First-principles data

With r2SCAN+rVV10 shifted to the HSE06 gap, we obtain for CsAuBr2F (I4/mmm) a refractive index at 589 nm (across c) of 0.75 and a refractive index at 589 nm (along c) of 1.87.
With r2SCAN+U shifted to the HSE06 gap, we obtain for Li2CaMnCl6 (R3) a refractive index at 589 nm (across c) of 1.76 and a refractive index at 589 nm (along c) of 1.75.
Calculations on ordered K0.5Li0.5SrCl3 (R3) with r2SCAN+rVV10 shifted to the HSE06 gap yield a refractive index at 589 nm (across c) of 1.64 and a refractive index at 589 nm (along c) of 1.63.
Calculations on USe2Cl2 (C2/m) with r2SCAN+rVV10 shifted to the HSE06 gap yield a refractive index at 589 nm (at 41° from c) of 2.49, a refractive index at 589 nm (along b) of 2.74 and a refractive index at 589 nm (at 19° from a) of 2.79.
With r2SCAN+rVV10 shifted to the HSE06 gap, we obtain for C6H6N4Ni (Pbcn) a refractive index at 589 nm (along a) of 1.78, a refractive index at 589 nm (along b) of 1.83 and a refractive index at 589 nm (along c) of 1.76.
With r2SCAN shifted to the HSE06 gap, we obtain for CaCuMg14O16 (Pmmm) a refractive index at 589 nm (along a) of 1.81, a refractive index at 589 nm (along b) of 1.71 and a refractive index at 589 nm (along c) of 1.68.
Calculations on InGaHfF6 (C2) with r2SCAN shifted to the HSE06 gap yield a refractive index at 589 nm (along b) of 1.70, a refractive index at 589 nm (at 38° from c) of 1.72 and a refractive index at 589 nm (at 40° from a) of 1.75.
With r2SCAN+rVV10 shifted to the HSE06 gap, we obtain for Rb2CdSnCl6 (R-3) a refractive index at 589 nm (across c) of 1.98 and a refractive index at 589 nm (along c) of 1.94.
With r2SCAN shifted to the HSE06 gap with spin–orbit coupling, we obtain for Y2H2IBr3 (P3m1) a refractive index at 589 nm (across c) of 2.25 and a refractive index at 589 nm (along c) of 2.17.
With r2SCAN+rVV10 shifted to the HSE06 gap, we obtain for AgSnAsTe3 (P2_1/m) a refractive index at 589 nm (along b) of 4.49, a refractive index at 589 nm (along a) of 3.91 and a refractive index at 589 nm (perpendicular to the ab plane) of 4.76.
With r2SCAN shifted to the HSE06 gap, we obtain for TlGaMo2O8 (P-3m1) a refractive index at 589 nm (across c) of 1.99 and a refractive index at 589 nm (along c) of 2.02.
Calculations on Li3Mn2FeO6 (C2/m) with r2SCAN+U shifted to the HSE06 gap yield a refractive index at 589 nm (at 20° from c) of 2.02, a refractive index at 589 nm (along b) of 2.21 and a refractive index at 589 nm (at 34° from a) of 2.57.
Calculations on Sr3P2 (I-42d) with r2SCAN+rVV10 shifted to the HSE06 gap yield a refractive index at 589 nm (across c) of 2.97 and a refractive index at 589 nm (along c) of 2.87.
Calculations on BaMg2Bi2 (P-3m1) with r2SCAN shifted to the HSE06 gap with spin–orbit coupling yield a refractive index at 589 nm (across c) of 4.21 and a refractive index at 589 nm (along c) of 3.71.
With r2SCAN+rVV10 shifted to the HSE06 gap, we obtain for RbAgGa2Br8 (P-3) a refractive index at 589 nm (across c) of 1.93 and a refractive index at 589 nm (along c) of 1.92.
With r2SCAN+U shifted to the HSE06 gap, we obtain for CrPO4 (Pnma) a refractive index at 589 nm (along a) of 1.87, a refractive index at 589 nm (along b) of 1.92 and a refractive index at 589 nm (along c) of 1.86.
With r2SCAN shifted to the HSE06 gap, we obtain for ordered Mg0.25Cd0.75SeO3 (P-1) a refractive index at 589 nm (at 40° from c) of 1.84, a refractive index at 589 nm (at 10° from a) of 1.87 and a refractive index at 589 nm (at 24° from b) of 1.91.
Calculations on C13H14BN3O (P1) with r2SCAN+rVV10 shifted to the HSE06 gap yield a refractive index at 589 nm (at 19° from c) of 1.56, a refractive index at 589 nm (at 34° from a) of 1.72 and a refractive index at 589 nm (at 29° from b) of 1.77.
With r2SCAN+rVV10 shifted to the HSE06 gap, we obtain for ordered Rb1.5Li0.5CeSe3 (C2/m) a refractive index at 589 nm (perpendicular to the ab plane) of 2.53, a refractive index at 589 nm (along a) of 3.20 and a refractive index at 589 nm (along b) of 3.21.
With r2SCAN shifted to the HSE06 gap, we obtain for Y6Ge3S14 (P3) a refractive index at 589 nm (across c) of 2.99 and a refractive index at 589 nm (along c) of 3.05.
Calculations on InSeI (P3m1) with r2SCAN+rVV10 shifted to the HSE06 gap yield a refractive index at 589 nm (across c) of 2.88 and a refractive index at 589 nm (along c) of 2.83.
Calculations on Na4UMo4O16 (I4_1/a) with r2SCAN+U shifted to the HSE06 gap yield a refractive index at 589 nm (across c) of 1.94 and a refractive index at 589 nm (along c) of 1.93.
Calculations on K2PtTe2 (Immm) with r2SCAN+rVV10 shifted to the HSE06 gap yield a refractive index at 589 nm (along a) of 3.64, a refractive index at 589 nm (along b) of 2.18 and a refractive index at 589 nm (along c) of 2.96.
Calculations on CaLaON (R3m) with r2SCAN shifted to the HSE06 gap yield a refractive index at 589 nm (across c) of 2.44 and a refractive index at 589 nm (along c) of 2.30.